Simulation summary

- NbCs2OCl5 (#107): r²SCAN+rVV10 shifted to the HSE06 gap refractive index in the long-wavelength limit 1.81, electronic part of the relative permittivity (εel) 3.28, real refractive index (589 nm) 1.86, double refraction at long wavelengths 0.030, optical birefringence at 589 nm 0.050, Abbe coefficient 23